According to r2SCAN+U+rVV10, Cl4CoPb in I-42d has a volume of 27.2 Å³/atom.
According to r2SCAN meta-GGA, Sr4MnTe5 in R-3m has a density of 4.95 g/cm³, an energy above competing phases of 59 meV/atom and a cohesive energy of 3.87 eV/atom.
At the DFT (PBE) level, B2Li2O in R-3m shows a shear modulus of 85 GPa and a Young's modulus of 198 GPa.
At the r2SCAN meta-GGA level, In15Nb2S3 in P-6m2 shows a magnetic moment of 0.00 μB/atom.
At the DFT (PBE) level, Pd3Pb2S2 in Imma shows a density of 8.70 g/cm³, an energy above competing phases of 28 meV/atom, a cohesive energy of 3.71 eV/atom and a states at Fermi level of 0.21 per eV per atom. In the lab, Pd3Pb2S2 (laflammeite, monoclinic) shows a density of 9.41 g/cm³ (natural mineral, calculated from X-ray cell).
At the r2SCAN meta-GGA level, N3OU5 in P3m1 (remark: the magnetic order is undecided) shows a magnetic moment of 0.24 μB/atom.
At the r2SCAN+rVV10 level, Cl3Ti in Pmmn (ISPIN = 1) shows a formation energy of -1.97 eV/atom. In the lab, Cl3Ti (phase not stated) shows a formation enthalpy of -172.3 kcal/mol (298 K, reduction equilibria).
According to r2SCAN meta-GGA, InLu in Pm-3m has a density of 9.73 g/cm³, an energy above competing phases of 22 meV/atom, a cohesive energy of 3.84 eV/atom and a states at Fermi level of 0.53 per eV per atom.
According to r2SCAN+rVV10, K2PdSb2 in Cmcm has a magnetic moment of 0.00 μB/atom.
According to r2SCAN meta-GGA, PbTe2Tl2 in R-3m has a density of 7.97 g/cm³, an energy above competing phases of 33 meV/atom and a cohesive energy of 2.70 eV/atom.
At the HSE06 hybrid DFT level, AuBF4 in Ccc2 shows a computed least direct gap of 2.59 eV.
According to r2SCAN+U+rVV10, Cl5HK2V2 in Amm2 has a formation energy of -1.61 eV/atom.